| Crystal | System | Method | Remark | O K-edge absorption onset at a cross section of 0.25 Mb [eV] | O K-edge absorption centroid position in the 528–548 eV window [eV] | Energy position of peak 1 of 4 in the O K-edge X-ray absorption near-edge structure [eV] | Energy of the 2nd of 4 maxima in the oxygen K-edge X-ray absorption spectrum [eV] | O K-edge XANES peak position (peak 3 of 4) [eV] | Oxygen K-edge absorption peak energy (4th of 4 peaks) [eV] |
|---|---|---|---|---|---|---|---|---|---|
| amorphous InGaZnO4 (cooled at 3 K/ps) | O atom (neighbours Ga at 1.88 Å (which has 4 O), Ga at 2.00 Å (5 O), In at 2.18 Å (5 O), In at 2.28 Å (5 O); 2.24 Å from the defect) at an O vacancy (charge 0; the missing O was bonded to 3 In; nearest metals In at 1.7 Å, In at 2.1 Å, In at 2.4 Å, Ga at 2.9 Å and Ga at 3.5 Å), 1 eV broadening, energy scale calibrated to ZnO's measured peak | LAK with a full core hole on r²SCAN geometries | such values missed their lab check; a learned potential made the glass | 531.94 | 538.60 | 534.2 | 536.6 | 538.3 | 542.0 |